First-principles data

HSE03 predicts that CaLa2Zn3 (P4/mmm) has a density of electronic states g(E) within roughly 0.4 eV on either side of the Fermi level of 0.699 states/eV per atom.
TPSS predicts that the neutral Ca_Mg defect in Ca2Mg6Y (P6/mmm) (27-atom supercell) has a density of electronic states g(E) within roughly 0.4 eV on either side of the Fermi level of 0.863 states/eV per atom.
r²SCAN predicts that the neutral v_Co defect in Mn2CoPtNi2Al2 (P-4m2) (32-atom supercell) has a density of electronic states g(E) within roughly 0.4 eV on either side of the Fermi level of 0.350 states/eV per atom, an electron spin polarization in an energy window around EF of 1.69 %, a total magnetic moment per cell of 35.45 μB and a highest spin moment of any atom of 3.639 μB.
r2SCAN+rVV10 predicts that Fe substituting for Ru in MgRuNi2C (P4/mmm) (1 in 6) (remark: doubtful: the average over energy may be far from the value at the Fermi level itself, and can even change the other way) has a density of electronic states g(E) within roughly 0.4 eV on either side of the Fermi level of 0.415 states/eV per atom.
r²SCAN gives the neutral Ca_Pd defect in Ca3Pd2 (R-3) (30-atom supercell) a density of electronic states g(E) within roughly 0.4 eV on either side of the Fermi level of 0.478 states/eV per atom.
HSE gives the neutral Au_i defect in Au3In4 (C2/m) (28-atom supercell) a density of electronic states g(E) within roughly 0.4 eV on either side of the Fermi level of 0.295 states/eV per atom.
GGA-PBEsol predicts that Ba2CuGe3 (Fmmm) has a density of electronic states g(E) within roughly 0.4 eV on either side of the Fermi level of 0.383 states/eV per atom.
r²SCAN gives the neutral Ti_Au defect (13-fold site) in Ti4MnAu3 (P4/mmm) (32-atom supercell) a density of electronic states g(E) within roughly 0.4 eV on either side of the Fermi level of 0.738 states/eV per atom, an electron spin polarization in an energy window around EF of 14.84 % and a highest spin moment of any atom of 1.475 μB.
BLYP gives Hf4Sb2AsP (P-3m1) (remark: doubtful) a density of electronic states g(E) within roughly 0.4 eV on either side of the Fermi level of 0.277 states/eV per atom.
HSEsol predicts that the Hf_La defect (site 1 of 2) in LaZnSn (P6_3/mmc) (site fraction 1/12) has a density of electronic states g(E) within roughly 0.4 eV on either side of the Fermi level of 0.240 states/eV per atom.
r2SCAN+SOC predicts that a neutral Ag vacancy in BaAg2Sn3 (P6/mmm) (36-atom cell) has a density of electronic states g(E) within roughly 0.4 eV on either side of the Fermi level of 0.374 states/eV per atom.
optPBE-vdW gives the Co_Si defect in gupeiite (Fe3Si) (site fraction 1/8) a density of electronic states g(E) within roughly 0.4 eV on either side of the Fermi level of 0.891 states/eV per atom, an electron spin polarization in an energy window around EF of -4.12 %, a total magnetic moment per cell of 44.91 μB and a highest spin moment of any atom of 2.472 μB.
HSE gives the neutral v_C defect (next to 2 Hf and 4 Ti) in Hf3Ti2C2N3 (Imm2) (50-atom supercell) a density of electronic states g(E) within roughly 0.4 eV on either side of the Fermi level of 0.235 states/eV per atom.
r²SCAN predicts that Ga substituting for Sn (site 1 of 3) in CaNb6Sn6 (P6/mmm) (1 in 12) has a density of electronic states g(E) within roughly 0.4 eV on either side of the Fermi level of 0.534 states/eV per atom.
GGA-PBEsol predicts that the Au_Zn defect (site 1 of 2) in SrAg6Zn6 (C2/m) (site fraction 1/12) has a density of electronic states g(E) within roughly 0.4 eV on either side of the Fermi level of 0.335 states/eV per atom.
r²SCAN predicts that Ge substituting for Bi in La6Bi2AsTe3 (P-1) (1 in 6) has a density of electronic states g(E) within roughly 0.4 eV on either side of the Fermi level of 0.423 states/eV per atom.
GGA-PBEsol predicts that Ba3Al2SnO9 (P-3m1) has a density of electronic states g(E) within roughly 0.4 eV on either side of the Fermi level of 0.729 states/eV per atom.
HSE12 predicts that Zr4CoPd (P4/mcc) has a density of electronic states g(E) within roughly 0.4 eV on either side of the Fermi level of 0.709 states/eV per atom.
r2SCAN+SOC gives the Ca_Mo defect in MoAs2 (C2/m) (8.33% Ca-doped) a density of electronic states g(E) within roughly 0.4 eV on either side of the Fermi level of 0.365 states/eV per atom.
HSEsol gives the Fe_Ni defect (site 2 of 2) in Ni2CuAl4 (C2/m) (25% Fe-doped) a density of electronic states g(E) within roughly 0.4 eV on either side of the Fermi level of 0.211 states/eV per atom.
optPBE-vdW predicts that the Ti_Mn defect in MnNi7 (Fm-3m) (site fraction 1/4) has a density of electronic states g(E) within roughly 0.4 eV on either side of the Fermi level of 1.267 states/eV per atom, an electron spin polarization in an energy window around EF of -39.23 % and a highest spin moment of any atom of 3.262 μB.
r2SCAN+SOC predicts that the Au_Cu defect in NbPtCu4 (F-43m) (site fraction 1/16) has a density of electronic states g(E) within roughly 0.4 eV on either side of the Fermi level of 0.472 states/eV per atom.
r²SCAN predicts that Ge3Sb2SeTe5 (P1) (remark: doubtful) has a density of electronic states g(E) within roughly 0.4 eV on either side of the Fermi level of 0.226 states/eV per atom.
HISS gives the La_Sr defect (8-fold site) in Sr5In3 (Fmmm) (site fraction 1/20) a density of electronic states g(E) within roughly 0.4 eV on either side of the Fermi level of 0.758 states/eV per atom.